coherent, periodic (111) multilayer of perovskite-phase SrTiO₃ and SrZrO₃, 2 and 2 cation planes in turn, stress-free, space group Pc, pseudocubic axes a ≤ b ≤ c | PBEsol on r2SCAN+rVV10 geometries (remark: not checked against measurements) | ⟨Z*_aa⟩ of Zr: 6.37 e | average Z*_bb(Zr): 6.38 e | ⟨Z*_cc⟩ of Zr: 6.38 e | ⟨Z*_aa⟩ of O: -3.00 e | average Z*_bb(O): -3.02 e | ⟨Z*_cc⟩ of O: -3.02 e
perovskite SrTiO3 with 1 Zr for Ti in 8 formula units, stress-free, space group R3, pseudocubic axes a ≤ b ≤ c | PBEsol on r2SCAN+rVV10 geometries (remark: not checked against measurements) | ⟨Z*_aa⟩ of Zr: 6.59 e | average Z*_bb(Zr): 6.59 e | ⟨Z*_cc⟩ of Zr: 6.59 e | ⟨Z*_aa⟩ of O: -3.06 e | average Z*_bb(O): -3.06 e | ⟨Z*_cc⟩ of O: -3.06 e